Computed values

Within TM, barium iridium oxide (Ba2IrO6) in Fm-3m is found to have an electronic density of states near the Fermi level (within about 0.2 eV) of 0.637 states/eV per atom.

LaIr2Zn2 in I4/mmm was studied in HSE06, where its electronic density of states near the Fermi level (within about 0.2 eV) equals 0.310 states/eV per atom, its Voigt–Reuss–Hill shear modulus equals 35.78 GPa, its Hill Young's modulus E_H equals 97.42 GPa, its C11 equals 182.1 GPa, its C12 equals 79.76 GPa and its C13 equals 85.52 GPa.

Within LDA, intermetallic W3Ir2Ni in P4/mmm is found to have an electronic density of states near the Fermi level (within about 0.2 eV) of 0.638 states/eV per atom.

Within rev-vdW-DF2, a nanosheet of palladium niobium selenide (PdNb2Se6) (at the lattice parameters of PdNb2S6) is found to have an electronic density of states near the Fermi level (within about 0.2 eV) of 0.211 states/eV per atom.

Within PBEsol, indium gallium nitride (In6Ga2N) in Fm-3m (at the lattice parameters of Sc6Ga2N) (remark: doubtful) is found to have an electronic density of states near the Fermi level (within about 0.2 eV) of 0.296 states/eV per atom.

Within r2SCAN+SOC, Hf4B2GeZn in P-6m2 is found to have an electronic density of states near the Fermi level (within about 0.2 eV) of 0.542 states/eV per atom.

NbPtS4 in P2/m was studied in GFN1-xTB (tight binding) (remark: doubtful: it relaxed to a cell whose proportions differ from the given one's by over 8%), where its electronic density of states near the Fermi level (within about 0.2 eV) equals 0.958 states/eV per atom.

Within LDA, LaPtSnSi in Cmcm is found to have an electronic density of states near the Fermi level (within about 0.2 eV) of 0.362 states/eV per atom.

Within HSE06, manganese copper phosphide (MnCu5P) in P4/mmm is found to have an electronic density of states near the Fermi level (within about 0.2 eV) of 0.246 states/eV per atom, a spin polarization near the Fermi level of -0.83 % and a largest local spin magnetic moment μ_spin of 4.331 Bohr magnetons.

Within WC, η-AuSn4 in Ccce (remark: doubtful: the k-mesh, or the interpolation on it, may be too coarse) is found to have an electronic density of states near the Fermi level (within about 0.2 eV) of 0.444 states/eV per atom.

Within r2SCAN, intermetallic Nb3Ni4 in I4/mmm (+0.75% (110) biaxial strain) is found to have an electronic density of states near the Fermi level (within about 0.2 eV) of 0.608 states/eV per atom, a ΔE vs. the undeformed cell of 1.549 meV/atom and a mean in-plane stress σ_∥ (positive = tensile) of 2.696 GPa.

Within r2SCAN, intermetallic MoCo2Ni in I4/mmm is found to have an electronic density of states near the Fermi level (within about 0.2 eV) of 1.081 states/eV per atom and a Fermi-surface average of v_F of 2.400 10⁵ m/s.

Within r2SCAN, intermetallic BaCdPt in P4/nmm (+1.2% (001) biaxial strain) is found to have an electronic density of states near the Fermi level (within about 0.2 eV) of 0.256 states/eV per atom, a ΔE vs. the undeformed cell of 1.074 meV/atom and a mean in-plane stress σ_∥ (positive = tensile) of 0.523 GPa.

Within LDA, ZrTi3Ge2 in Fmm2 (+2.4% uniaxial strain along [100], other dimensions held) is found to have an electronic density of states near the Fermi level (within about 0.2 eV) of 0.697 states/eV per atom.

Within AM05, intermetallic Ta3Ru in Pm-3n is found to have an electronic density of states near the Fermi level (within about 0.2 eV) of 0.625 states/eV per atom.

hexagonal Sb2Te in P-3m1 (+3% uniaxial strain along [11-20], other dimensions held) was studied in HSE06+D3(BJ), where its electronic density of states near the Fermi level (within about 0.2 eV) equals 0.059 states/eV per atom, its ΔE vs. the undeformed cell equals 8.038 meV/atom and its tension-positive uniaxial stress equals 2.880 GPa.

Ru2PtAl3 in P4/mmm (at 20 GPa) was studied in PBEsol, where its electronic density of states near the Fermi level (within about 0.2 eV) equals 0.446 states/eV per atom.

Within r2SCAN, MgPd3Cu2 in P-3m1 (+3% biaxial strain in the (10-10) plane) (remark: doubtful: the k-mesh, or the interpolation on it, may be too coarse) is found to have an electronic density of states near the Fermi level (within about 0.2 eV) of 0.212 states/eV per atom.

Within r2SCAN, cadmium tin selenide (CdSn4Se5) in I4/mmm is found to have an electronic density of states near the Fermi level (within about 0.2 eV) of 0.039 states/eV per atom.

strontium carbide (Sr3C) in Cmme was studied in LDA, where its electronic density of states near the Fermi level (within about 0.2 eV) equals 1.127 states/eV per atom.

Within mTASK, CsCl-type PdIn is found to have an electronic density of states near the Fermi level (within about 0.2 eV) of 0.295 states/eV per atom and a Fermi-surface average of v_F of 11.81 10⁵ m/s.

Within optB88-vdW, chromium boride (CrB2) in R-3m is found to have an electronic density of states near the Fermi level (within about 0.2 eV) of 0.417 states/eV per atom.

tetragonal SrCuO2 (at 4 GPa) was studied in HSE06, where its electronic density of states near the Fermi level (within about 0.2 eV) equals 0.138 states/eV per atom.

Within LDA, ScMnPt2 in P4/mmm (-3.6% biaxial strain in the (001) plane) is found to have an electronic density of states near the Fermi level (within about 0.2 eV) of 0.624 states/eV per atom, a Fermi-surface average of v_F of 3.749 10⁵ m/s, a spin polarization near the Fermi level of -56.06 % and a largest local spin magnetic moment μ_spin of 3.451 Bohr magnetons.

Nb6C in P-31m was studied in MS-PBEl, where its electronic density of states near the Fermi level (within about 0.2 eV) equals 0.949 states/eV per atom.

intermetallic Ba3Ag2Bi4 in C2/m (at the lattice parameters of Ba3Ag2Sb4) was studied in r2SCAN (remark: doubtful: a control may not isolate what it is meant to, or may not be quite as described), where its electronic density of states near the Fermi level (within about 0.2 eV) equals 0.131 states/eV per atom.

calcium silver germanide (CaAg6Ge2) in P4/mmm (+1% (001) biaxial strain) was studied in HSE06, where its electronic density of states near the Fermi level (within about 0.2 eV) equals 0.229 states/eV per atom, its ΔE vs. the undeformed cell equals 1.083 meV/atom and its mean in-plane stress σ_∥ (positive = tensile) equals 0.782 GPa.

Within HSE12s, BaRu2AsP in I4mm is found to have an electronic density of states near the Fermi level (within about 0.2 eV) of 0.256 states/eV per atom, a Voigt–Reuss–Hill shear modulus of 52.59 GPa, a Hill Young's modulus E_H of 132.8 GPa, a C11 of 209.8 GPa, a C12 of 77.33 GPa and a C13 of 55.57 GPa.

intermetallic Hf5CoZn4 in P4/mmm was studied in PBEsol+SOC, where its electronic density of states near the Fermi level (within about 0.2 eV) equals 0.498 states/eV per atom.

Within MS-PBEl, intermetallic PdNiIn4 in P4/mmm is found to have an electronic density of states near the Fermi level (within about 0.2 eV) of 0.445 states/eV per atom.

hafnium rhodium carbide (Hf2Rh6C) in Fm-3m was studied in vdW-DF3-opt2, where its electronic density of states near the Fermi level (within about 0.2 eV) equals 0.676 states/eV per atom.

tungsten titanium oxide (WTi2O6) in P-31m was studied in PBEsol+SOC, where its electronic density of states near the Fermi level (within about 0.2 eV) equals 0.530 states/eV per atom, its largest local spin magnetic moment μ_spin equals 0.707 Bohr magnetons and its maximum absolute m_orb over all atomic sites equals 0.232 Bohr magnetons.